DFT results

In2CdS4 (Fd-3m)
functional: r²SCAN
heat of formation: -0.81 eV per atom

triclinic Mg2O3Te2Zn3 (P1, #1)
functional: HSE06
heat of formation: -1.30 eV per atom

Ba2CaN2 (I4/mmm)
functional: r²SCAN
remark: doubtful
heat of formation: -0.43 eV per atom

NiCu2Mn2O6 (R3)
functional: HSE06
remark: doubtful: it includes the strain energy of another functional's geometry
heat of formation: -1.18 eV per atom

Zr3Co2NiSi3 (P3m1)
functional: BEEF-vdW
heat of formation: -0.39 eV per atom

tetragonal Ca2Ir4Si3Ta (P-4m2, #115)
functional: PBEsol
heat of formation: -0.82 eV per atom

orthorhombic C2HfSiZr3 (Cmcm, #63)
functional: r²SCAN+SOC
remark: doubtful: it includes the strain energy of another functional's geometry
heat of formation: -0.93 eV per atom

orthorhombic CsKMgPb (Ama2, #40)
functional: SCAN+rVV10
remark: doubtful: it includes the strain energy of another functional's geometry
heat of formation: -0.25 eV per atom